DFT results

RbCmS4 (P4/nbm, no. 125) was studied in r2SCAN+rVV10, where its nearest neighbours (S–S) equals 2.10 Å, its nearest neighbours (Cm–S) equals 2.89 Å and its nearest neighbours (Rb–S) equals 3.41 Å.
Within r2SCAN+U+rVV10 shifted to the HSE06 gap, InCrCl6 (C2) is found to have a refractive index at long wavelengths of 1.89, an electronic permittivity of 3.57, a refractive index at 589 nm of 1.94, a birefringence at long wavelengths of 0.046, a birefringence at 589 nm of 0.053 and a Abbe number of 26.